Simulation summary

With r2SCAN, we obtain for 3C-SiC (F-43m) with Mg on 1.56% of the Si sites (7.6×10²⁰ cm⁻³) (periodic array of neutral dopants, at the undoped r2SCAN lattice, no spin-orbit coupling) (remark: not checked against measurements) a total magnetic moment per dopant of 2 μB, a magnetisation projected onto the Mg atom of 0.05 μB and a magnetic moment on the nearest neighbors of Mg of 0.69 μB.

Calculations on 2H-MoTe2 (P63/mmc) substitutionally doped with rhenium to 2.6×10²⁰ cm⁻³ (2% of the molybdenum sites) (3D bulk layered phase, charge-neutral ordered dopants, undoped r2SCAN+rVV10 cell, mm2 dopant site, no spin-orbit) with TASK on r2SCAN+rVV10 geometries (remark: not checked against measurements; another form is close in energy, and other methods may prefer it) yield a total magnetic moment per dopant of 1 μB, a magnetisation projected onto the Re atom of 0.60 μB and a magnetic moment on the nearest neighbors of Re of -0.05 μB.

Calculations on 3C-SiC (F-43m) with Tl on 6.25% of the Si sites (3.0×10²¹ cm⁻³) (periodic array of neutral dopants, at the undoped r2SCAN lattice, site symmetry -43m) with r2SCAN (remark: not checked against measurements; the moment in the relaxation may come from a coarse k-mesh) yield a total magnetic moment per dopant of 0.29 μB.

With r2SCAN, we obtain for cubic ZnS (F-43m) doped with Ga on 6.25% of the Zn sites (1.6×10²¹ cm⁻³) (periodic dopants in the neutral charge state, lattice vectors of the r2SCAN-relaxed undoped host, spin-orbit effects omitted) (remark: not checked against measurements; its carriers are neither clearly free nor bound) a total magnetic moment per dopant of 0.95 μB, a magnetisation projected onto the Ga atom of 0.29 μB and a magnetic moment on the nearest neighbors of Ga of 0.36 μB.

Calculations on F-43m GaSb containing 5.5×10²⁰ cm⁻³ of Pb_Ga defects (3.12% of Ga sites) (non-SOC calculation, ordered array of charge-neutral dopants, undoped r2SCAN+rVV10 cell parameters) with LAK on r2SCAN geometries (remark: not checked against measurements; its carriers are neither clearly free nor bound) yield a total magnetic moment per dopant of 0.54 μB, a magnetisation projected onto the Pb atom of 0.05 μB and a magnetic moment on the nearest neighbors of Pb of 0.30 μB.

Calculations on Mn-doped Si (Fd-3m, 3.9×10²⁰ cm⁻³, 0.781 at.% substitutional Mn) (periodic dopants in the neutral charge state, lattice vectors of the r2SCAN-relaxed undoped host, spin-orbit effects omitted) with TASK on r2SCAN geometries (remark: not checked against measurements; its carriers are neither clearly free nor bound) yield a total magnetic moment per dopant of 3 μB, a magnetisation projected onto the Mn atom of 3.78 μB and a magnetic moment on the nearest neighbors of Mn of -0.42 μB.

Calculations on GaAlAs2 (space group P-4m2) in which O replaces 1.56% of the As atoms (3.4×10²⁰ cm⁻³) (ordered alloy, periodic array of neutral dopants, at the undoped r2SCAN lattice, site symmetry mm2, no spin-orbit coupling) with r2SCAN (remark: not checked against measurements; another form is close in energy, and other methods may prefer it) yield a total magnetic moment per dopant of 0.97 μB, a magnetisation projected onto the O atom of 0.05 μB and a magnetic moment on the nearest neighbors of O of 0.25 μB.

With TASK on r2SCAN+rVV10 geometries, we obtain for 2H-WS2 (P63/mmc) substitutionally doped with iron to 7.7×10²⁰ cm⁻³ (4.17% of the tungsten sites) (bulk layered host, neutral dopant superlattice, pristine r2SCAN+rVV10 lattice constants, dopant site symmetry -6m2, without spin-orbit coupling) (remark: not checked against measurements; another form is close in energy, and other methods may prefer it) a total magnetic moment per dopant of 2 μB, a magnetisation projected onto the Fe atom of 3.40 μB and a magnetic moment on the nearest neighbors of Fe of 0.37 μB.

Calculations on MgZnO2 (Pmc21) with 12.5% of the Zn sites occupied by Nb (2.6×10²¹ cm⁻³) (ordered alloy, neutral dopants (periodic supercell), pristine r2SCAN lattice, site symmetry Cs, spin-orbit coupling excluded) with HSE06 on r2SCAN geometries (remark: not checked against measurements; the host is distorted throughout the cell; another form is close in energy, and other methods may prefer it) yield a total magnetic moment per dopant of 1 μB, a magnetisation projected onto the Nb atom of 0.79 μB and a magnetic moment on the nearest neighbors of Nb of 0.02 μB.

Calculations on Zn2SnO4 (P4122) doped to 3.1×10²¹ cm⁻³ with Ce on the Zn sublattice (12.5% of sites) (dopants: neutral and periodic, site neighbors: 4 O, lattice: undoped r2SCAN, SOC: off) with r2SCAN (remark: not checked against measurements) yield a total magnetic moment per dopant of 1.03 μB, a magnetisation projected onto the Ce atom of 0.89 μB and a magnetic moment on the nearest neighbors of Ce of -0.02 μB.

With HSE06 on r2SCAN geometries, we obtain for α-Ga2O3 (R-3c) with Ti at 6.25% of the Ga positions and a dopant density of 2.6 × 10²¹ /cm³ (neutral dopants repeated periodically, r2SCAN lattice constants of the undoped host, site symmetry 1, SOC neglected) (remark: not checked against measurements; another form is close in energy, and other methods may prefer it) a total magnetic moment per dopant of 1 μB, a magnetisation projected onto the Ti atom of 0.89 μB and a magnetic moment on the nearest neighbors of Ti of -0.01 μB.

With TASK on r2SCAN geometries, we obtain for AlN (P63mc) with Te on 2.78% of the N sites (1.3×10²¹ cm⁻³) (periodic array of neutral dopants, at the undoped r2SCAN lattice, site symmetry m, no spin-orbit coupling) (remark: not checked against measurements) a total magnetic moment per dopant of 1 μB, a magnetisation projected onto the Te atom of 0.00 μB and a magnetic moment on the nearest neighbors of Te of 0.16 μB.